| Formula | Symmetry | Functional | Result |
|---|---|---|---|
| orthorhombic SbP$_{3}$O$_{9}$ | C222$_{1}$ | r²SCAN | EFG tensor eigenvalue V$_{zz}$ for Sb -22.5 ×10²¹ V/m²; η of the EFG at Sb 0.17; size of the Sb NMR quadrupolar coupling C$_{Q}$ 295 MHz; highest zero-field quadrupole resonance frequency of the Sb nuclei 88.1 MHz |
| tetragonal AcSbS | P4/nmm | r2SCAN+rVV10 | EFG tensor eigenvalue V$_{zz}$ for Sb -45.1 ×10²¹ V/m²; η of the EFG at Sb 0.00; size of the Sb NMR quadrupolar coupling C$_{Q}$ 592 MHz; highest zero-field quadrupole resonance frequency of the Sb nuclei 178 MHz; EFG tensor eigenvalue V$_{zz}$ for S -2.36 ×10²¹ V/m²; η of the EFG at S 0.00 |